transition-state theory on HSE06-D3(BJ)//r2SCAN+rVV10 run on methylated amorphous SiO2 (a model of SiOCH), with 2.8 Si-CH3 and 1.4 OH per nm², isopropoxodimethylaluminium adsorbed, 1.45 nm² cell, gas at 10 Pa (remark: not checked against measurements; one patch of a glass that a learned potential made; the slab may have a lower form) finished: log10 of the equilibrium site occupancy (fraction of sites) by the intact molecule at 250 °C, neglecting reactions = -4.6
transition-state theory on rev-vdW-DF2//r2SCAN+rVV10 run on bare TiN(100) slab, Mo(C6H6)2 adsorbed on a full inhibitor layer of bis(dimethylamino)dimethylsilane (bound by SiMe2(NMe2)2 → SiC4H12N* + C2H6N*; 1.1 per nm²), 1.78 nm² supercell, gas pressure 10 Pa (remark: not checked against measurements; a structure isn't fully relaxed; its electronic state is in doubt; with estimated vibrations) finished: log10 of the equilibrium site occupancy (fraction of sites) by the intact molecule at 250 °C, neglecting reactions = -7.6
transition-state theory on HSE06-D3(BJ)//r2SCAN+rVV10 run on hydroxylated monoclinic ZrO2(-111), with 4.5 bridging OH per nm², H2 adsorbed on a full inhibitor layer of acetylacetone (enol) (bound by Hacac + OH* → C5H7O2* + H2O; 3.0 per nm²), 1.33 nm² cell, gas at 10 Pa (remark: r2SCAN+rVV10 missed its lab check on layers' densities and losses) finished: log10 of the equilibrium site occupancy (fraction of sites) by the intact molecule at 250 °C, neglecting reactions = -9.0
transition-state theory on r2SCAN+rVV10 run on W (110), bare, tetrakis(dimethylamido)hafnium adsorbed on a full inhibitor layer of C6H6 (bound by C6H6 → C6H5* + ½ H2; 2.7 per nm²), 1.48 nm² supercell, gas pressure 10 Pa (remark: not checked against measurements; with estimated vibrations) finished: log10 of the equilibrium site occupancy (fraction of sites) by the intact molecule at 250 °C, neglecting reactions = -6.9